Computed values

bare Ru(10-10) slab, reaction Hf(NMe2)4 → C8H23HfN4* + H* (by C-H scission; Hf(NMe2)4 = tetrakis(dimethylamido)hafnium) at a full inhibitor layer of aniline (bound by aniline → C6H6N* + ½ H2; 3.3 per nm²), 0.92 nm² of surface per supercell
functional: r²SCAN+rVV10
remark: an unconfirmed saddle; r2SCAN+rVV10's magnetism here may be an artefact; the inhibitors move aside, over an unknown barrier
reacting C-H distance at the transition state: 1.66 Å
reacting H-Ru distance at the transition state: 2.74 Å
reacting C-Ru distance at the transition state: 3.25 Å

bare Cu(111), reaction Hf(NMe2)4 → C8H23HfN4* + H* (by C-H scission; Hf(NMe2)4 = tetrakis(dimethylamido)hafnium) at a full inhibitor layer of butanoic acid (bound by nPrCOOH → C4H7O2* + ½ H2; 6.1 per nm²), less one molecule per cell,, 1.48 nm² cell
functional: r²SCAN+rVV10
remark: an unconfirmed saddle; the inhibitors move aside, over an unknown barrier
reacting C-H distance at the transition state: 1.81 Å
reacting H-Cu distance at the transition state: 1.91 Å
reacting C-Cu distance at the transition state: 3.25 Å

bare W(110) slab, reaction ZrCp(NMe2)3 → C11H22N3Zr* + H* (by C-H scission; ZrCp(NMe2)3 = (cyclopentadienyl)tris(dimethylamido)zirconium) at a full inhibitor layer of (dimethylamino)trimethylsilane (bound by SiMe3(NMe2) → SiC5H14N* + ½ H2; 2.0 per nm²), less one molecule per cell,, 1.48 nm² of surface per supercell
functional: r²SCAN+rVV10
remark: an unconfirmed saddle
reacting C-H distance at the transition state: 1.38 Å
reacting H-W distance at the transition state: 1.87 Å
reacting C-W distance at the transition state: 2.43 Å